Calculated properties

initially clean Al(100) with 9.4 F atoms added per nm², recoil ejection of AlF from the surface, kick along the outward normal to the group AlF as a whole, which has 4 Al-F bonds to the surface and whose Al lies 2.09 Å below the highest atom, 1.27 nm² cell at 0 K by r2SCAN molecular dynamics (remark: not checked against measurements; may be off, as the trajectory didn't conserve energy well) => estimated final outward KE of escaped AlF2 following a recoil of 10.63 eV 0.51 eV